Simulation summary

Task: estimate the harmonic transition-state theory on rev-vdW-DF2 result for the reaction Rh(EtCp)(cod)* → Rh(cyclo[CH2CH2CHCHCH2CHCHCH])(EtCp)* + H* on Rh(211) (cod: 1,5-cyclooctadiene) (remark: this method missed its lab check on barriers; the barrier may be far too high, as the path may not begin at the reactant's lowest pose).
Answer: log10 of the forward rate constant in s⁻¹ (200 °C) 7.5, log10 of the forward rate constant in s⁻¹ (300 °C) 8.4, log10 of the forward rate constant in s⁻¹ (400 °C) 9.0, log10 of the backward rate constant in s⁻¹ (300 °C, per site at unit coverages) -1.9 and log10 of the reaction probability per collision from the gas (300 °C) 0.0

Task: estimate the r2SCAN+rVV10 result for the reaction Si-CH3 + CH3OH → Si-OCH3 + CH4 of one molecule with one Si-CH3 bond in hydrogenated amorphous silicon carbonitride (SiCN:H) with 39% H (modelled as Si36N22C28H54) (at one 1.86 Å bond picked for a low product, with the attacked Si bonded to 1 H, 2 N and 1 C, and the leaving C to 3 H and 1 Si at angles of 105°, 107° and 120° to the bond) (remark: this method missed its lab check on reaction energies; the glass is a bond-switching model).
Answer: free energy of reaction (each gas at 1 bar, with the by-product removed to the gas, 25 °C) -1.50 eV, free energy of reaction (each gas at 1 bar, with the by-product removed to the gas, 400 °C) -1.42 eV and free energy of reaction (each gas at 1 bar, with the by-product removed to the gas, 900 °C) -1.31 eV